Task: estimate the r²SCAN + SOC + Boltzmann transport with a constant mean free path result for tetragonal BaMgSi (space group P4/nmm) (crystal structure from r2SCAN) (remark: not checked against measurements; its Fermi surface is small, so slight doping could change this greatly).
Answer: transverse orbital magnetoresistance Δρ/ρ (averaged over three axes, with field times mean free path at 100 T nm) 2.8 %, transverse orbital magnetoresistance Δρ/ρ (averaged over three axes, with field times mean free path at 1000 T nm) 94 %, longitudinal orbital magnetoresistance Δρ/ρ (averaged over three axes, with field times mean free path at 100 T nm) 0.81 % and longitudinal orbital magnetoresistance Δρ/ρ (averaged over three axes, with field times mean free path at 1000 T nm) 8.8 %

Task: estimate the r²SCAN result for indium on a carbon site at a coherent twin boundary (CTB) on (111) in cubic carbon (C) (space group Fd3̄m) (q = 0, impurity together with the carrier it contributes, as at high dopant concentration).
Answer: Bader charge of In (on the site nearest the fault plane) 1.33 e, distance from In to its nearest atom (on the site nearest the fault plane) 1.888 Å, Bader charge of In (far from the fault) 1.34 e, distance from In to its nearest atom (far from the fault) 1.887 Å and relaxation volume (far from the fault) 16.4 Å³

Task: estimate the LAK on r²SCAN geometries result for an O atom (bonded to 1 In, 1 Ga and 2 Zn; 2.95 Å from the defect) at an O vacancy holding one H (charge +1; as H on metal; the missing O was bonded to 2 In and 1 Ga; nearest metals Ga at 1.7 Å, In at 2.2 Å, In at 2.3 Å, Zn at 2.7 Å and Zn at 3.5 Å) in amorphous In-Ga-Zn oxide (In:Ga:Zn = 4:2:3) (remark: such values missed their lab check; a learned potential made the glass; the sign means little, as η is near 1).
Answer: quadrupole coupling C_Q of ¹⁷O -3.77 MHz

Task: estimate the HSE result for a N–B defect pair (NO–BMg) in magnesium monoxide (MgO) (lowest formation energy configuration for each q) (remark: not checked against measurements).
Answer: lowest principal value of the elastic dipole (positive if it expands the crystal) (charge -2, Fermi level at the valence band top) 10.4 eV, middle principal value of the elastic dipole (positive if it expands the crystal) (charge -2, Fermi level at the valence band top) 19.5 eV and highest principal value of the elastic dipole (positive if it expands the crystal) (charge -2, Fermi level at the valence band top) 19.5 eV

Q: What does r²SCAN on HSE06 geometries give for the O self-interstitial (Oᵢ) in baddeleyite-type hafnium(IV) oxide (charge -1, spin 1/2, about C1 symmetry, nucleus: Hf with 7 O at 2.05 to 2.25 Å, 3.17 Å from the atom with the most spin) (remark: this charge is never the stable one; the isotropic part lacks core polarization)?
A: The isotropic ¹⁷⁷Hf hyperfine coupling a is -11.0 MHz and the axial ¹⁷⁷Hf hyperfine coupling b (A∥ = a + 2b) is -0.38 MHz.

Q: What does r²SCAN+rVV10 give for the removal of one surface atom as AlF3(g) on F adsorbed on clean AlN(101̄0), coverage 13.0 nm⁻² (surface unit cell of 0.93 nm²) (remark: not checked against measurements; a rebuilt layer, which a real surface needn't reach; an upper bound; not fully relaxed)?
A: The removal energy (at the easiest site found, with any ligands taken from the surface) is 3.22 eV.

Task: estimate the GGA-PBEsol result for monoclinic (P21/c) ZrO2 with Y on 3.12% of the cation sites, Sc on 3.12% of the cation sites and compensating vacancies on 1.56% of the O sites (stress-free, one quasi-random Zr30YScO63 cell).
Answer: mean static permittivity (at fixed strain) 20.3, lowest principal static permittivity (at fixed strain) 16.9, middle principal static permittivity (at fixed strain) 21.2 and highest principal static permittivity (at fixed strain) 22.9

Task: estimate the optB88-vdW//r²SCAN+rVV10 result for the reaction O-H* + Ru(tmm)(CO)3 → O-Ru(CO)3(tmm·H)* (Ru(tmm)(CO)3 = tricarbonyl(trimethylenemethane)ruthenium) on methylated amorphous SiO₂ with 2.8 Si-CH₃/nm² and 1.4 OH/nm² (model of SiOCH) (1.45 nm² surface unit cell) (remark: r2SCAN+rVV10 missed its lab check on barriers; one patch of a glass that a learned potential made; the saddle may be that of another motion; the slab may have a lower form).
Answer: activation barrier (from the adsorbed state) 1.00 eV and transition-state energy (relative to the separated reactants) 0.22 eV

Task: estimate the RPBE ΔSCF on r²SCAN+rVV10 geometries result for a surface Co atom (bonded to 7 Si, and to Al of the adsorbate; 0.6 Å below the adsorbate-free surface's top heavy atom; one of 2 alike) beside reacted AlHMe2 (split into CH3Al (on Co and Si), H (on Co and Si) and CH3 (on Si)) on Si-terminated bare CoSi₂(111) surface (outermost trilayer Si-Co-Si) (adsorbate coverage of 0.91 per nm²) (remark: its lab check passed, but had no case like this; its calibration, in a metal, may not carry over; other products may be lower).
Answer: core-level Co 2p3/2 binding energy (from the Fermi level, calibrated to one measured line) 778.34 eV

Task: estimate the LAK on r²SCAN geometries result for an O atom (bonded to 2 In and 1 Ga; 2.87 Å from the defect) at an O vacancy holding one H (charge -1; as H on metal; the missing O was bonded to 1 In and 2 Ga; nearest metals Ga at 1.5 Å, Zn at 1.6 Å, Zn at 2.3 Å, Ga at 2.5 Å and Ga at 3.0 Å) in InGaZnO₄ (amorphous) (remark: such values missed their lab check; a learned potential made the glass; metals trap two of the electrons, and in HSE06 such forms are almost never as stable as charge +1).
Answer: quadrupole coupling C_Q of ¹⁷O 5.34 MHz

Task: estimate the transition-state theory on rev-vdW-DF2//r²SCAN+rVV10 result for the reaction O-[C4H12NSi]* + MoO2Cl2 → O-MoOCl2(O[C4H12NSi])* at a full inhibitor layer of bis(dimethylamino)dimethylsilane (bound by SiMe2(NMe2)2 + H* → SiC4H12N* + C2H7N; 2.0 per nm²) on OH/NH-covered β-Si₃N₄(0001), with 6.0 OH nm⁻² and 6.0 NH nm⁻² (1.50 nm² supercell, gas pressure 10 Pa) (remark: not checked against measurements; from a constrained structure, not a true saddle; the slab has a lower form; with estimated vibrations).
Answer: log10 of the rate constant of the reaction from the adsorbed state in s⁻¹ (400 °C) -5.1

Task: estimate the HSE06 on r²SCAN geometries result for a Ga atom (with a share of the trapped electrons; neighbours O at 1.91, 1.94, 2.10 and 2.25 Å; nearest metal Ga at 2.96 Å; 1.5 Å from the defect) at an O vacancy (charge 0; the missing O was bonded to 3 Ga; nearest metals Ga at 1.5 Å, Ga at 1.7 Å, Ga at 2.3 Å, Ga at 3.1 Å and Zn at 3.1 Å) in amorphous indium gallium zinc oxide with an atomic ratio of In:Ga:Zn = 1:4:1 (remark: such values missed their lab check; a learned potential made the glass).
Answer: quadrupole coupling C_Q of ⁷¹Ga -23.1 MHz and field-gradient asymmetry η 0.39

Task: estimate the r²SCAN result for wurtzite AlN with Y on 33.3% of the cation sites (stress-free, one quasi-random Al32Y16N48 cell) (remark: not checked against measurements).
Answer: lattice constant a 3.350 Å and lattice constant c 5.181 Å

Task: estimate the rev-vdW-DF2 result for substitutional I at a site 3.7 Å below the Cu(110) surface (remark: this method missed its lab check on pure metals).
Answer: substitution energy (I taken from gaseous HI minus ½ H2, Cu returned to solid Cu) 2.34 eV

Task: estimate the harmonic transition-state theory on rev-vdW-DF2 result for the reaction Ru(C2H5)(Cp)* → Ru(C2H5)* + (Cp)* on Ru(10-11) (remark: this method missed its lab check on barriers; the barrier may be far too high, as the path may not begin at the reactant's lowest pose).
Answer: log10 of the forward rate constant in s⁻¹ (200 °C) 4.9, log10 of the forward rate constant in s⁻¹ (300 °C) 6.2, log10 of the forward rate constant in s⁻¹ (400 °C) 7.1 and log10 of the backward rate constant in s⁻¹ (300 °C, per site at unit coverages) -0.1

Task: estimate the PBE0-D3(BJ)/SMD//B3LYP-D4 result for the aqueous cleavage of the Ga-O bond of Ga(OH)2(H2O)-OZn(OH)(H2O)2 (a cluster model of an oxide of In, Ga, Zn or Sn, such as IGZO or ITO) by acid hydrolysis with H3O⁺ (reactants plus 3 explicit H2O, etchant conc. 1 M, hydrolysis route) (remark: this method missed its lab check; includes the metal's uptake of water; the metal may hold too few waters; forms with a further bridge, which can be much lower, were left out).
Answer: Gibbs energy of the reactant complex relative to the separated reactants (25 °C) -45.2 kJ/mol, Gibbs energy of the transition state relative to the separated reactants (Ga-O breaks, 25 °C) 16.4 kJ/mol and Gibbs energy of the product complex relative to the separated reactants (25 °C) -39.3 kJ/mol

Task: estimate the HSE result for Ni in an interstitial position (Niᵢ) in zinc blende GeSi (space group F4̄3m) (remark: a lower state may be missing; less sure for a partly filled d or f shell; a charge may not be stable; this method missed its lab check).
Answer: transition level above valence band (+1/0) 0.06 eV and transition level below conduction band (+1/0) 1.03 eV

Q: What does one-shot HSE06 on r²SCAN+rVV10 orbitals and geometries give for a substrate-free brookite-type TiO₂ film ((001) orientation, 6 cation layers) (indexed in a 9.2 × 5.4 × 5.1 Å basis, double-sided H₂O adsorption, 1 per side per 50 Å² cell) (remark: this method missed its lab check; sensitive to the arrangement of H; the k-mesh can miss a band edge)?
A: The ionisation energy (from the bulk band edge, mean of both faces) is 8.26 eV.

Q: What does RPA@PBEsol//r²SCAN+rVV10 give for the reaction HF(g) → HF(surface, split or whole) on initially bare Si(100), with buckled dimers (p(2×2)), after adsorbing 6.8 HF per nm² (1.18 nm² cell) (remark: r2SCAN+rVV10 missed its lab check on metals; a rebuilt layer, which a real surface needn't reach)?
A: The mean reaction energy (from zero up to this coverage) is -2.23 eV.

Q: What does r²SCAN on r²SCAN+rVV10 geometries give for the reaction Si-C + NH3 → Si-NH2 + H-C of one molecule with one Si-C bond in H-free amorphous silicon oxycarbide with 9 at.% C (Si₄₂C₁₀O₆₄ model) (at one 1.96 Å bond picked for a low product, with the attacked Si bonded to 3 O and 1 C, and the leaving C to 4 Si at angles of 105°, 106° and 127° to the bond) (remark: barely checked against measurements; the glass is a bond-switching model; probably about 0.2 eV too low, to judge by coupled cluster on molecules; the highest of 3 saddles; a higher saddle may lie on the way)?
A: The transition-state energy (relative to the free gas and the empty glass) is 1.84 eV.

Task: estimate the GGA-PBEsol result for HfO₂ with the monoclinic P21/c structure, Nd acceptors on 6.25% of the cation sublattice, O-site vacancies (1.56%) providing charge compensation (on a (001) polar-phase template at +2% epitaxial strain, in its own energetically favored orientation, one Hf₃₀Nd₂O₆₃ quasirandom configuration) (remark: not checked against measurements; 4f levels left out).
Answer: computed band gap (counting any defect levels) 3.5 eV

Task: estimate the r²SCAN ΔSCF on HSE06 geometries result for an N atom (bonded to 3 Si at 1.71 to 1.72 Å; 3.0 Å into the amorphous Si4O5N2 from the interface) in a stack of Si(001) with an overlayer of Si₄O₅N₂ (remark: atoms' shifts narrowly missed their lab check; one small model of the interface).
Answer: core-level N 1s binding-energy shift (relative to the mean line inside the amorphous Si4O5N2) -0.35 eV

Task: estimate the scalar-relativistic PBE0 result for a two-atom system of uncharged Kr and Pb in free space (lowest-energy electronic solution found, vs. two non-interacting atoms) (remark: not checked against measurements; lacks spin-orbit coupling, which matters here).
Answer: interaction energy (1.1 Å apart) 176.6 eV, interaction energy (1.2 Å apart) 118.4 eV, interaction energy (1.3 Å apart) 80.86 eV, interaction energy (1.4 Å apart) 55.90 eV, interaction energy (1.5 Å apart) 38.92 eV and interaction energy (1.6 Å apart) 27.21 eV

Q: What does transition-state theory on rev-vdW-DF2//r²SCAN+rVV10 (no better than guessing on published processes) give for the initial uptake of bis(cyclopentadienyl)dihydridomolybdenum with no inhibitor on clean Mo(110) vs. hydroxylated m-ZrO₂(1̄11) with 4.5 bridging OH/nm² (precursor gas at 10 Pa) (remark: this method missed its lab check on sticking probabilities; first steps on ideal surfaces, not a film's selectivity; this approach missed its lab check on selectivity; uptake on Mo(110) may be too high)?
A: The log10 of the uptake rate on Mo(110) over that on ZrO2 (150 °C) is 12.9, the log10 of the uptake rate on Mo(110) over that on ZrO2 (250 °C) is 11.4 and the log10 of the uptake rate on Mo(110) over that on ZrO2 (350 °C) is 10.3.